First-principles data

With transition-state theory on ωB97M-V//r2SCAN+rVV10, we obtain for the reaction O-Mn(iPr-amd)* + N2H4 → O-Mn(NHNH2)* + HiPr-amd (co-reactant's ligand exchange; following O-H* + Mn(iPr-amd)2 → O-Mn(iPr-amd)* + HiPr-amd; the grafted Mn is bonded to one O and one OH of the surface; iPr-amd = N,N'-diisopropylacetamidinato) on α-cristobalite SiO$_{2}$(101) with 4.9 single Si-OH groups per nm² (1.63 nm² cell) (remark: r2SCAN+rVV10 missed its lab check on barriers; a barrierless path may exist; a lower path may exist; the products lie above the transition state) a log10(k/s⁻¹) from the adsorbed state at 400 °C of 7.1. Calculations on the etch step (*Ge)(*GeH)(*Si)Si(OH) + HF(g) + HF(g) → (*Ge)(*GeH)(*Si)SiF + HF(g) + H2O(g) (HF replacing OH, with a second HF as the proton's relay) on OH/H-terminated Si$_{0.5}$Ge$_{0.5}$(100) (OH on dimer Si, H on dimer Ge, on alternate sides of the row) (at a site where one Si atom starts bonded to O at 1.66, Si at 2.37, Ge at 2.39, Ge at 2.46 Å, 1.22 nm² cell) with transition-state theory on RPBE//r2SCAN+rVV10 (remark: r2SCAN+rVV10 missed its lab check on barriers; one random arrangement of the alloy) yield a log10(k/s⁻¹) from the adsorbed state at 25 °C of -2.6, a log10(k/s⁻¹) from the adsorbed state at 250 °C of 3.5 and a log10(k/s⁻¹) from the adsorbed state at 600 °C of 6.6. Calculations on the reaction Si-H* + BMe3 → Si-BMe2* + CH4 (ligand exchange on a hydrogen-ended surface) on H:Si(100)-2×1 with both atoms of every dimer singly terminated (1.18 nm² cell) with transition-state theory on rev-vdW-DF2//r2SCAN+rVV10 (remark: not checked against measurements) yield a log10(k/s⁻¹) from the adsorbed state at 300 °C of 2.2 and a log10(k/s⁻¹) from the adsorbed state at 400 °C of 3.4. Calculations on the reaction AlMe2* → AlMe* + Me* (further dissociation; following AlMe3 → AlMe2* + Me*; the grafted Al is bonded to two Ge of the surface) on bare p(2×2) reconstruction of Ge(100), dimers buckled (1.28 nm² cell) with transition-state theory on rev-vdW-DF2//r2SCAN+rVV10 (remark: not checked against measurements) yield a base-10 logarithm of the barrier-crossing rate constant in s⁻¹ at 100 °C of 2.5, a base-10 logarithm of the barrier-crossing rate constant in s⁻¹ at 200 °C of 4.5, a base-10 logarithm of the barrier-crossing rate constant in s⁻¹ at 300 °C of 5.9 and a base-10 logarithm of the barrier-crossing rate constant in s⁻¹ at 400 °C of 6.8.